First-principles data

PBE+D3(BJ) gives a sheet of CuSnO2 (P4mm) (3 layers) (remark: doubtful) a work function Φ of 5.17 eV. PBEsol gives the (010) surface of Ga2AlP2As (Cm) (5.9 Å film) a mean nearest-neighbour distance of 2.357 Å, a slab thickness d between the centres of the outermost atoms of 4.473 Å and a minimum atomic pair distance r_min of 2.320 Å. PBE predicts that half-Heusler NiMnSb (F-43m) has a cell length a of 5.901 Å, a density of 7.607 g/cm^3, a mean nearest-neighbour distance of 2.555 Å and a minimum atomic pair distance r_min of 2.555 Å. Measurements on NiMnSb (F-43m) find a = 5.915 Å (MgAgAs type) and a density of 7530 kg/m³ (C1_b half-Heusler). PBE+D3(BJ) predicts that a freestanding sheet of 1T-SnSe2 (5 ML) has a mean nearest-neighbour distance of 2.726 Å, a thickness excluding van der Waals radii of 27.23 Å and a mean interlayer distance of 6.011 Å. PBE gives wurtzite CdTe (No. 186) a cell length a of 4.675 Å, a unit-cell edge length c of 7.666 Å, a density of 5.493 g/cm^3, a mean nearest-neighbour distance of 2.866 Å and a minimum atomic pair distance r_min of 2.866 Å. As measured, it has a = 4.57, c = 7.47 Å (hexagonal) and a density of 5.9 g/cm³ (wurtzite, 300 K). HSE06@PBE predicts that a freestanding sheet of ordered Hf0.5Zr0.5S2 (No. 12) (2 ML) has a VBM depth below vacuum of 6.89 eV. PBEsol gives Cu2CdTiS4 (No. 121) a calculated band-gap energy of 0.67 eV. PBE+rVV10L predicts that a (11-20)-oriented wurtzite AlP surface (No. 186) (film 11.7 angstroms in thickness) has a conduction band minimum below the vacuum level of 3.94 eV.